Computed values

Crystal, Case, Method, Remark, E_vert(-1 → -2) − EV in 4H-SiC [eV], "E(q = -2, geometry of q = -1) − E(q = -2, relaxed geometry) [eV]", E_vert(-2 → -1) − EV in 4H-SiC [eV], "E(q = -1, geometry of q = -2) − E(q = -1, relaxed geometry) [eV]", ΔQ = (Σ mi ΔR_i²)^½ between charge states -1 and -2 [amu^½ Å]
V_Si close to the interface between nitrided SiO2 and the polar faces of 4H-SiC, "5.8 Å into the 4H-SiC from interface 1, the Si face, (0001), of 4H-SiC against nitrided SiO2, at a site bonded to 4 C", HSE, one site in one model; this method missed its lab check, 2.72, 0.42, 1.95, 0.35, 1.0